First-principles data

[DFT-HSE06] ZnCoFe, (110) surface slab, ca. 10 Å thick, outermost cobalt exchanged for iridium: magnetic moment per atom = 1.45 Bohr magnetons per atom
[PBEsol+SOC] MnBaAs2O8 [C2/m], (100) surface plane, 4.0 Å thick film (remark: not the ground state): magnetic moment per atom = 0.08 Bohr magnetons per atom
[DFT-r2SCAN] Zn2Au3Ti [P4/mmm], (110) surface plane, 8.6 Å thick film: magnetic moment per atom = 0.20 Bohr magnetons per atom
[TASK] Ga3Mn3PtPd2Ba3 [Cm]: magnetic moment per atom = 1.03 Bohr magnetons per atom
[DFT-PBEsol] Co2RuLa [R3m], (11-20) surface plane, 8.3 Å thick film: magnetic moment per atom = 0.54 Bohr magnetons per atom
[DFT-PBEsol] MnNi3La2Si4 [P-4m2]: magnetic moment per atom = 0.23 Bohr magnetons per atom
[DFT (LDA)] Pt4Co3WMo [Cm]: magnetic moment per atom = 0.26 Bohr magnetons per atom
[DFT-r2SCAN] Co5FeZr6 [Cmmm], (010) surface plane, 13.3 Å thick film: magnetic moment per atom = 0.31 Bohr magnetons per atom
[r2SCAN+rVV10] CuMn2As2O8 [P-1], (001) surface plane, 18.5 Å thick film: magnetic moment per atom = 0.85 Bohr magnetons per atom
[DFT-HSE06] NiPdCo2 [P-6m2], (11-20) surface plane, 3.8 Å thick film: magnetic moment per atom = 1.40 Bohr magnetons per atom
[DFT-PBEsol] neptunium dodecaboride [Fm-3m] (remark: doubtful): magnetic moment per atom = 0.24 Bohr magnetons per atom
[DFT-PBEsol] GdSeO3Cl [Pnma], (010) surface plane, 7.0 Å thick film: magnetic moment per atom = 1.17 Bohr magnetons per atom